## tetra-auricupride (CuAu), (100)-oriented surface
r2SCAN results
surface energy γ: 1.3 J/m2

## TbPt2Cu3 (P6/mmm), (20-21) surface
r2SCAN results
surface energy γ: 1.6 J/m2

## uranium dodecaboride (Fm3̄m), (331)-oriented surface
r2SCAN results
surface energy γ: 3.4 J/m2

## CoNiSi₄ (P4/mmm), (101)-oriented surface, spin-restricted
r2SCAN results
surface energy γ: 1.5 J/m2

## HoSbTe₃ (R3m), (112̄0)-oriented surface
r2SCAN+rVV10 results
surface energy γ: 0.6 J/m2

## HfTiW₄ (F4̄3m), (311)-oriented surface
PBEsol results
surface energy γ: 3.2 J/m2

## K2NiF4-type calcium orthosilicate (I4/mmm), (110)-oriented surface
r2SCAN results
surface energy γ: 1.2 J/m2

## Ta₃Al₂N (P4₁32), (310)-oriented surface
r2SCAN results
surface energy γ: 2.5 J/m2

## Cu9Al27As18Se17S (Pmm2), (100) surface
r2SCAN results
remark: may be polar
surface energy γ: 0.7 J/m2

## Ba₉In₄ (I4/m), (100)-oriented surface
r2SCAN results
surface energy γ: 0.4 J/m2

## Th₂PdZn₁₆ (R3m), (0001)-oriented surface
r2SCAN results
surface energy γ: 1.2 J/m2

## ZnPdPt₂O₆ (Cmmm), (021)-oriented surface
r2SCAN results
surface energy γ: 1.4 J/m2

## Hf₄GaAlC₂ (P6̄m2), (101̄1)-oriented surface
r2SCAN results
surface energy γ: 2.2 J/m2

## half-Heusler ZrCoBi, (100)-oriented surface, spin-restricted
r2SCAN results
remark: may be polar
surface energy γ: 1.9 J/m2

## Cu₂MgSnTe₄ (I4̄), (114)-oriented surface
r2SCAN results
remark: may be polar
surface energy γ: 0.4 J/m2

## Cs₄Fe₂O₅ (C2/c), (101̄)-oriented surface
r2SCAN results
surface energy γ: 0.2 J/m2

## Co₃Os₄ (R3̄m), (0001)-oriented surface
r2SCAN results
surface energy γ: 2.2 J/m2

## SrPbCl2F2 (P4mm), (100) surface
r2SCAN results
surface energy γ: 0.5 J/m2

## Sr₃Au₄Al₄ (I4̄3m), (411)-oriented surface
PBEsol results
surface energy γ: 1.0 J/m2

## Hf11N12 (P-1), (2-30) surface
r2SCAN results
surface energy γ: 1.7 J/m2

## MgIn₂GeN₄ (Pc), (210)-oriented surface
r2SCAN results
surface energy γ: 1.6 J/m2

## MnFeGa (P6₃/mmc), (112̄0)-oriented surface
r2SCAN results
surface energy γ: 1.7 J/m2

## ZrRh₂Au (P4/mmm), (110)-oriented surface
r2SCAN results
surface energy γ: 2.1 J/m2

## Sc₂Ti₂O₇ (C2/m), (021)-oriented surface
r2SCAN+rVV10 results
surface energy γ: 1.2 J/m2

## NaZnAs (P4/nmm), (001)-oriented surface
r2SCAN results
surface energy γ: 0.3 J/m2

## LuRh (Pm3̄m), (111)-oriented surface
r2SCAN results
surface energy γ: 1.8 J/m2

## C₄P₂F₁₂ (P1̄), (11̄1)-oriented surface
r2SCAN+rVV10 results
surface energy γ: 0.1 J/m2

## β-hafnium molybdate, (001)-oriented surface
r2SCAN results
surface energy γ: 0.6 J/m2

## Ir₄Si₅ (P2₁/m), (101̄)-oriented surface
r2SCAN+rVV10 results
surface energy γ: 2.2 J/m2

## Sr9Ca17CdO27 (R3m), (01-12) surface
r2SCAN results
surface energy γ: 0.7 J/m2

## tellurium(IV) fluoride (P2₁2₁2₁), (102)-oriented surface
r2SCAN+rVV10 results
surface energy γ: 0.2 J/m2

## α-cristobalite SiO2 (P41212), (111) surface
r2SCAN results
remark: perhaps lowered by a distortion
surface energy γ: 2.1 J/m2
measured: SiO2 (amorphous): mean surface energy = 0.26 J/m² (296 K, total surface energy, anhydrous, heat of solution)